{"formula": "reaction Cu(acac)2* → Cu(acac)* + acac* on Al-terminated θ-CuAl2(001) precovered with 3.8 CH3 per nm²", "case": "1.83 nm² cell, acac: acetylacetonate", "xc": "rev-vdW-DF2", "remark": "this method missed its lab check on clean surfaces' barriers; the barrier may be far too high, as the path may not begin at the reactant's lowest pose; the surface itself rearranges; the layer rearranges into a higher form than its reference, and a lower one may exist; the search may have missed a lower arrangement of the layer; an earlier saddle may be higher; the clean surface's value is doubtful; it binds differently on the clean surface", "ETS(covered) − ETS(clean), both relative to the gas phase [eV]": 0.19}
{"formula": "reaction MoH2Cp2* → MoHCp2* + H* on Mo(110) precovered with 1.7 (Cp) per nm²", "case": "surface cell area 1.75 nm²", "xc": "rev-vdW-DF2", "remark": "this method missed its lab check on clean surfaces' barriers; the clean surface's value is doubtful", "ETS(covered) − ETS(clean), both relative to the gas phase [eV]": 0.43}
{"formula": "the reaction HI* → H* + I* on Ru(0001) precovered with 5.9 I per nm²", "case": "1.02 nm² cell", "xc": "optB88-vdW//rev-vdW-DF2", "remark": "the same calculation in rev-vdW-DF2 missed its lab check on clean surfaces' barriers; the clean surface's value is doubtful; the saddle is mainly another motion than the bond's breaking", "ETS(covered) − ETS(clean), both relative to the gas phase [eV]": 0.23}
{"formula": "the reaction SiH2Cl2* → SiH2Cl* + Cl* on Co/Si-terminated CoSi(100) precovered with 8.5 Cl per nm²", "case": "1.17 nm² cell", "xc": "rev-vdW-DF2", "remark": "this method missed its lab check on clean surfaces' barriers; the layer rearranges into a higher form than its reference, and a lower one may exist; it binds differently on the clean surface", "ETS(covered) − ETS(clean), both relative to the gas phase [eV]": 3.58}
{"formula": "reaction Ti(N(CH3)2)4* → Ti(N(CH3)2)3* + N(CH3)2* on Si-terminated C54-TiSi2(111) precovered with 8.8 Si per nm²", "case": "surface cell area 1.82 nm²", "xc": "RPBE//rev-vdW-DF2", "remark": "the barrier may be far too high, as the path may not begin at the reactant's lowest pose; the search may have missed a lower arrangement of the layer; the clean surface was searched harder than the layer; DFT didn't follow the whole path; it binds differently on the clean surface; the clean surface's cell may differ in width", "ETS(covered) − ETS(clean), both relative to the gas phase [eV]": 0.26}
{"formula": "bond cleavage in NH₃* yielding NH₂* and H* on the (111) facet of Ir after preadsorption of 1.2 C5H4Et per nm²", "case": "surface cell area 1.61 nm²", "xc": "r²SCAN+rVV10//rev-vdW-DF2", "remark": "the same calculation in rev-vdW-DF2 missed its lab check on clean surfaces' barriers; the clean surface's cell may differ in width", "ETS(covered) − ETS(clean), both relative to the gas phase [eV]": 0.16}
{"formula": "reaction Al(CH3)2Cl* → Al(CH3)2* + Cl* on Al-terminated γ-TiAl(110) precovered with 8.8 Cl per nm²", "case": "surface cell area 1.37 nm²", "xc": "rev-vdW-DF2", "remark": "this method missed its lab check on clean surfaces' barriers; the barrier may be far too high, as the path may not begin at the reactant's lowest pose; the surface itself rearranges; counts from the reactant's rearranged layer; the search may have missed a lower arrangement of the layer; may include a further rebuilding of the surface; the layer is metastable; getting through the layer probably has a higher barrier; it binds differently on the clean surface", "ETS(covered) − ETS(clean), both relative to the gas phase [eV]": 1.87}
{"formula": "the reaction AlH3(N(CH3)3)* → AlH2(N(CH3)3)* + H* on Al/Ni-terminated NiAl(110) precovered with 1.8 (Cp) per nm²", "case": "1.64 nm² cell", "xc": "optB88-vdW//rev-vdW-DF2", "remark": "the same calculation in rev-vdW-DF2 missed its lab check on clean surfaces' barriers; the clean surface's cell may differ in width", "ETS(covered) − ETS(clean), both relative to the gas phase [eV]": 0.12}
{"formula": "reaction CH* → C* + H* on Ni/Si-terminated NiSi(111) precovered with 7.8 Si per nm²", "case": "surface cell area 1.16 nm²", "xc": "rev-vdW-DF2", "remark": "this method missed its lab check on clean surfaces' barriers", "ETS(covered) − ETS(clean), both relative to the gas phase [eV]": 0.09}
{"formula": "reaction of adsorbed Rh(CH₂CHCH₂)₃ with adsorbed H to give adsorbed Rh(CH₂CHCH₂)₂ and adsorbed CH₃CHCH₂ on Rh(111) pre-covered with 5.1 H atoms per nm²", "case": "surface cell area 1.57 nm²", "xc": "rev-vdW-DF2", "remark": "this method missed its lab check on clean surfaces' barriers; a lower path, on which other bonds change too, may exist; only an estimate, as no saddle converged; the clean surface's cell may differ in width; the clean surface's value is doubtful", "ETS(covered) − ETS(clean), both relative to the gas phase [eV]": 0.07}
{"formula": "reaction RuO4* → RuO3* + O* on Al-terminated RuAl(100) precovered with 16.7 O per nm²", "case": "surface cell area 1.07 nm²", "xc": "rev-vdW-DF2", "remark": "this method missed its lab check on clean surfaces' barriers; the layer has a lower arrangement that the search missed; the surface itself rearranges; the layer rearranges into a lower form than its reference; a reactant or product has no intact minimum; it binds differently on the clean surface", "ETS(covered) − ETS(clean), both relative to the gas phase [eV]": 3.51}